DFT results

r2SCAN run on CuIn₅Pd₄ (P3m1), -2% biaxial strain in the (0001) plane finished: mean density of states in a window of roughly ±0.2 eV centred on E_F = 0.407 states/eV per atom, E_strained − E_unstrained = 2.993 meV atom⁻¹, mean in-plane stress (negative in compression) = -1.265 GPa
WC run on AuCaCd₃ (I4mm) finished: mean density of states in a window of roughly ±0.2 eV centred on E_F = 0.486 states/eV per atom
r2SCAN run on InRu₂Y₃ (P4/mmm), +1% uniaxial strain along [100] finished: mean density of states in a window of roughly ±0.2 eV centred on E_F = 0.506 states/eV per atom, E_strained − E_unstrained = 0.795 meV atom⁻¹, uniaxial normal stress (compression negative) = 1.166 GPa
rev-vdW-DF2 run on IrSe₄Sn (P2/m) finished: mean density of states in a window of roughly ±0.2 eV centred on E_F = 0.426 states/eV per atom, polycrystalline shear modulus in the Voigt-Reuss-Hill approximation = 29.17 GPa, polycrystalline Young's modulus (Hill) = 74.15 GPa, ν_VRH = 0.271, longitudinal sound speed in the polycrystalline material = 3.504 km s⁻¹, transverse wave speed c_T in a polycrystalline solid = 1.964 km s⁻¹
MS-B86bl run on Ge₂Mg (P6/mmm) finished: mean density of states in a window of roughly ±0.2 eV centred on E_F = 0.393 states/eV per atom, Fermi-surface average of v_F = 11.62 10⁵ m/s, ΔE (vs. R3̄m phase) = 57.81 meV atom⁻¹
PBEsol run on Au₃BaSr (Amm2), at 4 GPa finished: mean density of states in a window of roughly ±0.2 eV centred on E_F = 0.451 states/eV per atom
PBEsol run on HfMo₃N₄ (C2/m) finished: mean density of states in a window of roughly ±0.2 eV centred on E_F = 0.369 states/eV per atom
PBEsol+SOC run on O₆RuSr₂Zn (I4/m) finished: mean density of states in a window of roughly ±0.2 eV centred on E_F = 0.434 states/eV per atom, max. atomic spin moment m_s = 1.228 Bohr magnetons, highest atom-resolved orbital moment m_L in absolute value = 0.058 Bohr magnetons
PBEsol run on Cu₃NiTi₂ (Cmmm), on the lattice of Ti2Cu3Al finished: mean density of states in a window of roughly ±0.2 eV centred on E_F = 1.028 states/eV per atom, spin polarisation in the vicinity of the Fermi level = 18.54 %, max. atomic spin moment m_s = 0.503 Bohr magnetons
r2SCAN run on Co₅Ta (P6̄2m) finished: mean density of states in a window of roughly ±0.2 eV centred on E_F = 0.953 states/eV per atom, spin polarisation in the vicinity of the Fermi level = -43.30 %, max. atomic spin moment m_s = 1.461 Bohr magnetons
SOGGA run on Fe₇Mn₃ (P3m1), +4.5% shear strain between [0001] and [11-20] finished: mean density of states in a window of roughly ±0.2 eV centred on E_F = 1.248 states/eV per atom
PBEsol run on CGeSi₈ (R3m), on the lattice of SnSi8C (remark: doubtful) finished: mean density of states in a window of roughly ±0.2 eV centred on E_F = 0.080 states/eV per atom
PBEsol run on AlFe₂Re (F4̄3m) finished: mean density of states in a window of roughly ±0.2 eV centred on E_F = 0.914 states/eV per atom, Fermi-surface average of v_F = 2.131 10⁵ m/s, spin polarisation in the vicinity of the Fermi level = -9.13 %, polycrystalline shear modulus in the Voigt-Reuss-Hill approximation = 82.70 GPa, polycrystalline Young's modulus (Hill) = 221.2 GPa, C11 = 274.6 GPa
r2SCAN run on Fe₅Pt₂Rh (P3m1) finished: mean density of states in a window of roughly ±0.2 eV centred on E_F = 0.956 states/eV per atom, spin polarisation in the vicinity of the Fermi level = -62.64 %, max. atomic spin moment m_s = 3.088 Bohr magnetons
LAK run on IrSn₂ (Fm3̄m), +1.6% biaxial strain in the (001) plane finished: mean density of states in a window of roughly ±0.2 eV centred on E_F = 0.389 states/eV per atom, Fermi-surface average of v_F = 8.102 10⁵ m/s
LAK run on zirconium monogermanide (P6₃/mmc), started as NiAs type finished: mean density of states in a window of roughly ±0.2 eV centred on E_F = 0.335 states/eV per atom, Fermi-surface average of v_F = 4.683 10⁵ m/s
PBEsol run on CaCu₂Sn₂ (C2/m) finished: mean density of states in a window of roughly ±0.2 eV centred on E_F = 0.359 states/eV per atom, polycrystalline shear modulus in the Voigt-Reuss-Hill approximation = 31.20 GPa, polycrystalline Young's modulus (Hill) = 81.52 GPa, ν_VRH = 0.306, longitudinal sound speed in the polycrystalline material = 4.146 km s⁻¹, transverse wave speed c_T in a polycrystalline solid = 2.191 km s⁻¹
vdW-DF2 run on Ag₇Ge (Fm3̄m), +1% biaxial strain in the (001) plane, other dimensions held finished: mean density of states in a window of roughly ±0.2 eV centred on E_F = 0.284 states/eV per atom
r2SCAN run on C₄HfV₂W (C2/m) finished: mean density of states in a window of roughly ±0.2 eV centred on E_F = 0.414 states/eV per atom, polycrystalline shear modulus in the Voigt-Reuss-Hill approximation = 197.4 GPa, polycrystalline Young's modulus (Hill) = 484.0 GPa, ν_VRH = 0.226, longitudinal sound speed in the polycrystalline material = 7.297 km s⁻¹, transverse wave speed c_T in a polycrystalline solid = 4.341 km s⁻¹
r2SCAN run on Al₃CoNb₂ (R3̄m) finished: mean density of states in a window of roughly ±0.2 eV centred on E_F = 0.774 states/eV per atom, polycrystalline shear modulus in the Voigt-Reuss-Hill approximation = 111.4 GPa, polycrystalline Young's modulus (Hill) = 275.1 GPa, C11 = 315.9 GPa, C12 = 84.79 GPa, C13 = 110.8 GPa
AM05 run on NiTi₂W₃ (C2), at 2 GPa finished: mean density of states in a window of roughly ±0.2 eV centred on E_F = 0.932 states/eV per atom
PBEsol run on GeW₇ (I4/mmm) finished: mean density of states in a window of roughly ±0.2 eV centred on E_F = 0.524 states/eV per atom
BLYP run on FeMn₂Ni₄Pt (Pmmm) (remark: not the ground state) finished: mean density of states in a window of roughly ±0.2 eV centred on E_F = 0.905 states/eV per atom, spin polarisation in the vicinity of the Fermi level = -31.29 %, max. atomic spin moment m_s = 3.475 Bohr magnetons
r2SCAN run on SbSe₂Sn (P2₁/m), -1.5% biaxial strain in the (001) plane finished: mean density of states in a window of roughly ±0.2 eV centred on E_F = 0.180 states/eV per atom, E_strained − E_unstrained = 2.489 meV atom⁻¹, mean in-plane stress (negative in compression) = -0.933 GPa